With DFT (PBEsol), we obtain for phosphorus replacing sulfur (P_S) (next to 2 Mo and 1 Ta) in a sheet of TaMoS2Se2 (site fraction 1/12) (remark: doubtful) a vacuum work function of 5.62 eV.
Calculations on a neutral platinum-on-scandium antisite (Pt_Sc) (14-fold site) in Sc4Pt2PdAg in R-3m (32-atom host supercell) with r2SCAN meta-GGA yield a DOS within ~0.4 eV of EF of 0.606 states/eV per atom.